Computed values

BaSrGdNbO6 (space group F-43m) by r²SCAN → formation energy from the elements -3.29 eV/atom
BaAgTiRuO6 (space group F-43m) by HSE → formation energy from the elements -1.88 eV/atom
ScCo3BeB (space group P6/mmm) by GGA-PBE → density 6.14 g/cm^3, signed distance to the hull of all other phases (positive above) 16 meV per atom, cohesive energy of the solid 5.29 eV/atom, density of states at the Fermi energy 0.84 per eV per atom
LaCu7O12 (space group Im-3) by r²SCAN → density 6.65 g/cm^3, signed distance to the hull of all other phases (positive above) 4 meV per atom, cohesive energy of the solid 4.30 eV/atom